DFT results

Q: What does optB88-vdW give for rock-salt CaS (Fm-3m)?
A: The shear modulus (Hill average) is 42.94 GPa, the Young's modulus (Hill average) is 104.3 GPa, the elastic constant C11 is 136.7 GPa, the elastic constant C12 is 23.12 GPa and the elastic constant C44 is 35.57 GPa.

Q: What does DFT (PBEsol) give for rhombohedral Li7BiO6 (R3, #146)?
A: The shear modulus (Hill average) is 51.35 GPa, the Young's modulus (Hill average) is 127.8 GPa, the elastic constant C11 is 143.6 GPa, the elastic constant C12 is 49.75 GPa and the elastic constant C13 is 53.52 GPa.

Q: What does PET-OMat-S (machine-learned potential) give for HfCrC (P3m1)?
A: The shear modulus (Hill average) is 64.22 GPa, the Young's modulus (Hill average) is 169.2 GPa, the elastic constant C11 is 308.3 GPa, the elastic constant C12 is 75.19 GPa, the elastic constant C13 is 79.85 GPa and the elastic constant C33 is 300.3 GPa.

Q: What does rVV10 give for ZrSn3Se8 (P-3m1)?
A: The shear modulus (Hill average) is 17.90 GPa, the Young's modulus (Hill average) is 45.76 GPa, the elastic constant C11 is 96.21 GPa, the elastic constant C12 is 26.79 GPa and the elastic constant C13 is 17.39 GPa.

Q: What does Stillinger-Weber (force field) give for rhombohedral ordered HgS0.2Te0.8 (R3m, #160)?
A: The shear modulus (Hill average) is 15.63 GPa, the Young's modulus (Hill average) is 42.17 GPa, the elastic constant C11 is 69.89 GPa, the elastic constant C12 is 36.76 GPa, the elastic constant C13 is 33.34 GPa and the elastic constant C33 is 71.70 GPa.

Task: estimate the r²SCAN+rVV10 result for trigonal NiAs2O6 (P-31m, #162).
Answer: shear modulus (Hill average) 101.8 GPa, Young's modulus (Hill average) 258.2 GPa, elastic constant C11 421.0 GPa, elastic constant C12 172.4 GPa, elastic constant C13 85.15 GPa and elastic constant C33 243.0 GPa

Task: estimate the EAM (force field) result for rhombohedral AgCuAl2 (R3m, #160).
Answer: shear modulus (Hill average) 35.30 GPa, Young's modulus (Hill average) 95.65 GPa, elastic constant C11 166.3 GPa, elastic constant C12 88.57 GPa, elastic constant C13 78.46 GPa and elastic constant C33 165.6 GPa

Q: What does PET-OMat-S (machine-learned potential) give for Cu2PbZrSe4 (Pm)?
A: The shear modulus (Hill average) is 24.58 GPa, the Young's modulus (Hill average) is 64.84 GPa, the Poisson's ratio (Hill average) is 0.319, the longitudinal speed of sound in a polycrystal is 3.736 km/s, the transverse speed of sound in a polycrystal is 1.926 km/s and the elastic Debye temperature is 225.0 K.

Task: estimate the DFT (PBEsol) result for orthorhombic YSc2N3 (Immm, #71).
Answer: shear modulus (Hill average) 144.9 GPa and Young's modulus (Hill average) 348.0 GPa

Q: What does PET-OMAD-S (machine-learned potential) give for orthorhombic TaW6 (Fmmm, #69)?
A: The shear modulus (Hill average) is 106.6 GPa and the Young's modulus (Hill average) is 283.3 GPa.

Q: What does MACE-MPA-0 (machine-learned potential) give for trigonal AlB2N2P (P3m1, #156)?
A: The shear modulus (Hill average) is 86.14 GPa, the Young's modulus (Hill average) is 227.4 GPa, the elastic constant C11 is 307.3 GPa, the elastic constant C12 is 199.1 GPa, the elastic constant C13 is 111.4 GPa and the elastic constant C33 is 438.5 GPa.

Task: estimate the MACE-MPA-0+D3(BJ) (machine-learned potential) result for SnSiO4 (Cc).
Answer: shear modulus (Hill average) 9.86 GPa, Young's modulus (Hill average) 20.30 GPa, Poisson's ratio (Hill average) 0.029, longitudinal speed of sound in a polycrystal 2.531 km/s, transverse speed of sound in a polycrystal 1.763 km/s and elastic Debye temperature 216.1 K